Computed values

[ωB97M-V//ωB97X-D3(BJ)] oxidative addition RhH(PF3)3(g) + CH4(g) → RhH2(CH3)(PF3)3(g) (remark: this method missed its lab check on activation energies): activation enthalpy at 298 K (from separated reactants, singlet path) = 84.3 kJ/mol
[r2SCAN-D4//ωB97X-D3(BJ)] gas-phase protolysis Rh(EtCp)(cod) + HI → Rh(cod)I + EtCpH, EtCpH: 1-ethylcyclopentadiene, cod: 1,5-cyclooctadiene (remark: the same calculation in ωB97M-V missed its lab check on activation energies; the saddle lies below the separated products): activation enthalpy at 298 K (from separated reactants, singlet path) = 15.5 kJ/mol
[ωB97M-V//ωB97X-D3(BJ)] protonolysis reaction ZrClI3(g) + HI(g) → ZrI4(g) + HCl(g) (remark: this method missed its lab check on activation energies): activation enthalpy at 298 K (from separated reactants, singlet path) = 42.7 kJ/mol
[CCSD(T)//ωB97X-D3(BJ)] protonolysis reaction Ga(C2H5)2(NH2)(g) + NH3(g) → Ga(C2H5)(NH2)2(g) + C2H6(g) (remark: the same calculation in ωB97M-V missed its lab check on activation energies; its basis overbinds saddles with such heavy atoms, so the barrier is probably too low): activation enthalpy at 298 K (from separated reactants, singlet path) = 91.6 kJ/mol
[CCSD(T)//ωB97X-D3(BJ)] protonolysis reaction SnClF(g) + HF(g) → SnF2(g) + HCl(g) (remark: the same calculation in ωB97M-V missed its lab check on activation energies; the saddle lies below the separated products; its basis overbinds saddles with such heavy atoms, so the barrier is probably too low): activation enthalpy at 298 K (from separated reactants, singlet path) = -3.5 kJ/mol
[PBE0-D3(BJ)//ωB97X-D3(BJ)] gas-phase abstraction Rh(EtCp)(chd) + Br → Rh(cyclo[CH2CHCHCHCHCH])(EtCp) + HBr, chd: 1,3-cyclohexadiene (remark: the same calculation in ωB97M-V missed its lab check on activation energies; the saddle lies below the separated products): activation enthalpy at 298 K (from separated reactants, doublet path) = -43.8 kJ/mol
[ωB97M-V//ωB97X-D3(BJ)] the gas-phase protolysis Sb(N(CH3)2)3 + CH3OH → Sb(N(CH3)2)2(CH3O) + HN(CH3)2 (remark: this method missed its lab check on activation energies): activation enthalpy at 298 K (from separated reactants, singlet path) = 12.5 kJ/mol
[PW6B95-D3(BJ)//ωB97X-D3(BJ)] the gas-phase ligand exchange SiBr4 + Al(C2H5)3 → SiBr3CH2CH3 + Al(C2H5)2Br (remark: not checked against measurements): activation enthalpy at 298 K (from separated reactants, singlet path) = 59.4 kJ/mol
[PBE0-D3(BJ)//ωB97X-D3(BJ)] gas-phase abstraction Ru(EtCp)(dmpd) + F → Ru(CH3C(CH2)CHC(CH2)CH2)(EtCp) + HF, dmpd: 2,4-dimethylpentadienyl (remark: the same calculation in ωB97M-V missed its lab check on activation energies): activation enthalpy at 298 K (from separated reactants, doublet path) = -132.4 kJ/mol
[ωB97M-V//ωB97X-D3(BJ)] oxidative addition IrH(PF3)3(g) + CH3CH2I(g) → IrH(C2H5)I(PF3)3(g) (remark: this method missed its lab check on activation energies; backside and radical paths weren't searched): activation enthalpy at 298 K (from separated reactants, singlet path) = 66.5 kJ/mol
[r2SCAN-D4//ωB97X-D3(BJ)] gas-phase ligand exchange W((CH3)3CN)2(N(CH3)2)2 + SiH2Cl2 → W((CH3)3CN)2(N(CH3)2)Cl + SiH2ClN(CH3)2 (remark: not checked against measurements): activation enthalpy at 298 K (from separated reactants, singlet path) = 8.8 kJ/mol
[r2SCAN-D4//ωB97X-D3(BJ)] protonolysis reaction MoOCl2F2(g) + HF(g) → MoOClF3(g) + HCl(g) (remark: the same calculation in ωB97M-V missed its lab check on activation energies): activation enthalpy at 298 K (from separated reactants, singlet path) = 8.6 kJ/mol